DFT results

When tetragonal IrTi2Si2 [P4/mbm] is calculated with hybrid DFT (HSE06), the ΔEf is -1.04 eV per atom.